Calculated properties

Q: What does DFT-LDA give for a freestanding sheet of ZrSnTe4 [P2/m, monoclinic] (2 layers)?
A: The cleavage energy Ecl is 0.34 J/m2.

Task: estimate the rVV10 result for a sheet of HfSn2S4Se2 [C2/m] (2 layers).
Answer: cleavage energy Ecl 0.37 J/m2

Task: estimate the r2SCAN+D3(BJ)+SOC result for a sheet of RaGa2Br6 [R3] (2 layers).
Answer: cleavage energy Ecl 0.15 J/m2

Task: estimate the PET-MAD-S 1.6+D3(BJ) (machine-learned potential) result for a freestanding sheet of GaSF [R3m, rhombohedral] (3 layers).
Answer: cleavage energy Ecl 0.82 J/m2

Q: What does HSE06+D3 give for a sheet of As2Se3 [P-3m1] (2 layers)?
A: The cleavage energy Ecl is 0.25 J/m2.

Q: What does r2SCAN+D3(BJ) give for a freestanding sheet of HgNO3I [Pnma, orthorhombic] (1 layer)?
A: The cleavage energy Ecl is 0.19 J/m2.

Task: estimate the r2SCAN+D3(BJ) result for a freestanding sheet of titanium trisulphide [Cmcm, orthorhombic] (2 layers).
Answer: cleavage energy Ecl 0.38 J/m2

Task: estimate the MACE-MPA-0+D3(BJ) (machine-learned potential) result for a freestanding sheet of LuScS2Br2 [Pmm2, orthorhombic] (1 layer).
Answer: cleavage energy Ecl 0.28 J/m2

Task: estimate the PET-MAD-S 1.6+D3(BJ) (machine-learned potential) result for a sheet of MgTe [R-3m] (3 layers).
Answer: cleavage energy Ecl 0.21 J/m2

Q: What does r2SCAN+rVV10 give for a freestanding sheet of silver chromium thiophosphate [P2/c, monoclinic] (2 layers) (remark: not the ground state)?
A: The cleavage energy Ecl is 0.28 J/m2.

Task: estimate the PET-OMat-S+D3(BJ) (machine-learned potential) result for a freestanding sheet of silicon monotelluride [Cmc2_1, orthorhombic] (3 layers).
Answer: cleavage energy Ecl 0.45 J/m2

Q: What does PET-MAD-S 1.6+D3(BJ) (machine-learned potential) give for a freestanding sheet of ThNAt [P4/nmm, tetragonal] (3 layers)?
A: The cleavage energy Ecl is 0.37 J/m2.